- RuCu4Al5 (Cm, no. 8), neutral Al vacancy (V_Al) (next to 5 Al, 4 Cu and 2 Ru), 30 atoms per supercell, pure elements as reference: PET-OMat-S (machine-learned potential) E_f 2.03 eV
- MnCoNi6 (C2/m), neutral Co-on-Mn antisite, 32-atom cell, from the pure elements: DFT-HSE06 (remark: doubtful: it includes the strain energy of another functional's geometry) E_f 0.20 eV
- RhCoAl2 (Fm-3m, no. 225), neutral antisite Rh on the Al sublattice (Rh_Al), 32 atoms per supercell, pure elements as reference: r²SCAN+rVV10 E_f 2.79 eV
- Ca2AgZn4Ge3 (P-4m2), neutral Ge vacancy (5-fold site), 30-atom cell, from the pure elements: DFT-PBEsol E_f 1.41 eV
- Ca2Cu4GaSi3 (P-4m2, no. 115), neutral antisite Ca on the Cu sublattice (Ca_Cu) (site 1 of 3), 30 atoms per supercell, pure elements as reference: r²SCAN+SOC (remark: doubtful) E_f 2.08 eV
- ZrNi4Ag (F-43m), neutral Zr vacancy, 24-atom cell, from the pure elements: MS0 (remark: doubtful: it includes the strain energy of another functional's geometry) E_f 5.24 eV
- Pb3SnSSe3 (Pmm2, no. 25), neutral Se vacancy (V_Se) (site 3 of 3), 32 atoms per supercell, pure elements as reference: MACE-MPA-0 (machine-learned potential) E_f 1.96 eV
- Hf5Fe2Au (I4/mcm, no. 140), neutral Fe vacancy (V_Fe), 32 atoms per supercell, pure elements as reference: DFT-HSE06 (remark: doubtful: it includes the strain energy of another functional's geometry) E_f 0.03 eV